* BaI₂(100) (Pnma)/Cu₃VSe₄(100) (P4̄3m) heterojunction: r²SCAN+rVV10 with HSE06 band edges ΔEv (BaI₂ relative to Cu₃VSe₄) -1.24 eV, ΔEc (BaI₂ relative to Cu₃VSe₄) 0.957 eV
* Fm-3m Au(100) on Pm-3m BaZrO3(100): r²SCAN+rVV10 with HSE06 band edges (remark: this method failed a lab check: a barrier's change between two metals on one substrate) n-type SBH 1.98 eV, p-type SBH 2.70 eV
* TiRu(111) (Pm3̄m)/Ag(111) (Fm3̄m) junction: r²SCAN+rVV10 work of separation W_sep 2.85 J/m², shortest nearest-neighbour distance across the interface 2.57 Å, ΔΦ (TiRu relative to Ag) -0.223 eV
* KBr(100) (Fm3̄m)/Si(100) (Fd3̄m) heterojunction, fit 4: r²SCAN+rVV10 with HSE06 band edges ΔEv (KBr relative to Si) -3.24 eV, ΔEc (KBr relative to Si) 1.16 eV
* Pm-3n Nb3Ge(110) on P63/mcm Y5Ge3(10-10): r²SCAN+rVV10 work of separation W_sep 3.03 J/m², shortest nearest-neighbour distance across the interface 2.50 Å, ΔΦ (Nb₃Ge relative to Y₅Ge₃) -0.587 eV
* TiAl₃(112) (I4/mmm)/CaWO₄(001) (I4₁/a) junction: r²SCAN+rVV10 shortest nearest-neighbour distance across the interface 1.83 Å, interfacial dipole energy -0.105 eV
* Ca2Hg [Pnma], (112) surface: r2SCAN meta-GGA E_vac − EF 3.03 eV
* monolayer GaS/RuAl(110): r²SCAN+rVV10 with HSE06 band edges (remark: this method failed a lab check: a barrier's change between two contacts, against spectra) n-type SBH 0.879 eV, p-type SBH 2.40 eV
* Cs₂HgO₂(001) (I4/mmm)/SnO₂(100) (P4₂/mnm) heterojunction: r²SCAN+rVV10 with HSE06 band edges ΔEv (Cs₂HgO₂ relative to SnO₂) 2.59 eV, ΔEc (Cs₂HgO₂ relative to SnO₂) 3.14 eV
* MnGa(101) (P4/mmm)/CaBr₂(110) (Pnnm) junction: r²SCAN+rVV10 shortest nearest-neighbour distance across the interface 2.64 Å, interfacial dipole energy -0.295 eV
* In2AlN3 [Cmc21]: HSE06 hybrid DFT calculated smallest valence-to-conduction band separation at the same k-point 1.78 eV, calculated band gap including spin-orbit coupling 1.78 eV
* Ga₂O₃(100) (C2/m)/ZrS₂(0001) (P3̄m1) heterojunction: r²SCAN+rVV10 with HSE06 band edges ΔEv (Ga₂O₃ relative to ZrS₂) -0.735 eV, ΔEc (Ga₂O₃ relative to ZrS₂) 1.76 eV
* Al₀.₀₆₂₅Ga₀.₉₃₇₅As₀.₅₆₂₅Sb₀.₄₃₇₅/In₀.₅Al₀.₅As₀.₇₅Sb₀.₂₅ (substrate: InP(001)): HSE06 + spin-orbit coupling ΔEc (In₀.₅Al₀.₅As₀.₇₅Sb₀.₂₅ relative to Al₀.₀₆₂₅Ga₀.₉₃₇₅As₀.₅₆₂₅Sb₀.₄₃₇₅) 0.0974 eV, ΔEv (Al₀.₀₆₂₅Ga₀.₉₃₇₅As₀.₅₆₂₅Sb₀.₄₃₇₅ relative to In₀.₅Al₀.₅As₀.₇₅Sb₀.₂₅) 0.261 eV, calculated band gap of Al₀.₀₆₂₅Ga₀.₉₃₇₅As₀.₅₆₂₅Sb₀.₄₃₇₅ 0.764 eV, calculated band gap of In₀.₅Al₀.₅As₀.₇₅Sb₀.₂₅ 1.12 eV
* Co(0001)/MgAl₂O₄(001): r²SCAN+rVV10 (remark: this method failed a lab check: a work of adhesion's change between two substrates) work of separation W_sep 0.910 J/m², work of adhesion (lesser of the work of separation and twice the metal surface energy) 0.914 J/m², contact angle 130 degrees
* P42/mnm MoO2(100) on Fm-3m SrO(100), fit 2: r²SCAN+rVV10 shortest nearest-neighbour distance across the interface 2.52 Å, interfacial dipole energy 2.26 eV
* a-Al₂O₃ covered by AlOs: r2SCAN meta-GGA (remark: a learned potential made the glass; this method failed a lab check: effective work function on HfO₂) effective work function 3.98 eV